Computed values

compound & symmetry & functional & result \\
\hline
orthorhombic RhCa3N3 & #63 & r2SCAN & elastic stiffness constant C11 188 GPa; elastic stiffness constant C12 69.4 GPa; elastic stiffness constant C13 43.5 GPa; elastic stiffness constant C22 154 GPa; elastic stiffness constant C23 37.7 GPa; elastic stiffness constant C33 221 GPa \\
P4O7S & P-1 & r2SCAN+rVV10 & elastic stiffness constant C11 20.6 GPa; elastic stiffness constant C12 8.0 GPa; elastic stiffness constant C13 7.1 GPa; elastic stiffness constant C22 30.0 GPa; elastic stiffness constant C23 8.1 GPa; elastic stiffness constant C33 21.8 GPa \\
orthorhombic HgC4N2H4Br2 & #74 & r2SCAN+rVV10 & elastic stiffness constant C11 49.3 GPa; elastic stiffness constant C12 10.7 GPa; elastic stiffness constant C13 10.1 GPa; elastic stiffness constant C22 23.5 GPa; elastic stiffness constant C23 9.0 GPa; elastic stiffness constant C33 28.7 GPa \\
monoclinic Sr2SiTe2Se2 & #11 & r2SCAN+rVV10 & elastic stiffness constant C11 58.2 GPa; elastic stiffness constant C12 21.8 GPa; elastic stiffness constant C13 22.0 GPa; elastic stiffness constant C22 64.5 GPa; elastic stiffness constant C23 18.1 GPa; elastic stiffness constant C33 60.6 GPa \\
tetragonal C32H32ClN4O4Ru2 & #82 & r2SCAN+rVV10 & elastic stiffness constant C16 1.4 GPa \\
triclinic SrGe2O5 & #2 & r2SCAN & elastic stiffness constant C45 27.3 GPa; elastic stiffness constant C46 7.7 GPa; elastic stiffness constant C56 11.2 GPa \\
tetragonal AlPdHf4 & #97 & r2SCAN & elastic stiffness constant C11 169 GPa; elastic stiffness constant C12 111 GPa; elastic stiffness constant C13 108 GPa; elastic stiffness constant C33 163 GPa; elastic stiffness constant C44 36.8 GPa; elastic stiffness constant C66 8.8 GPa \\
DyNiB4 & I4/mmm & r2SCAN & elastic stiffness constant C11 407 GPa; elastic stiffness constant C12 113 GPa; elastic stiffness constant C13 63.8 GPa; elastic stiffness constant C33 501 GPa; elastic stiffness constant C44 128 GPa; elastic stiffness constant C66 149 GPa \\
arsenopyrite-type FeAsSe & - & r2SCAN & elastic stiffness constant C44 107 GPa; elastic stiffness constant C55 92.6 GPa; elastic stiffness constant C66 119 GPa; elastic stiffness constant C15 10.3 GPa; elastic stiffness constant C25 -13.2 GPa; elastic stiffness constant C35 -28.8 GPa \\
W6Co6C & Fd-3m & r2SCAN & elastic stiffness constant C11 480 GPa; elastic stiffness constant C12 199 GPa; elastic stiffness constant C44 105 GPa \\
orthorhombic Rh2PtCdO6 & #65 & r2SCAN & elastic stiffness constant C11 373 GPa; elastic stiffness constant C12 190 GPa; elastic stiffness constant C13 126 GPa; elastic stiffness constant C22 356 GPa; elastic stiffness constant C23 164 GPa; elastic stiffness constant C33 269 GPa \\
monoclinic Ba2CdH6P4O16 & #14 & r2SCAN & elastic stiffness constant C44 29.5 GPa; elastic stiffness constant C55 28.1 GPa; elastic stiffness constant C66 30.8 GPa; elastic stiffness constant C15 -5.0 GPa; elastic stiffness constant C25 -4.9 GPa; elastic stiffness constant C35 1.5 GPa \\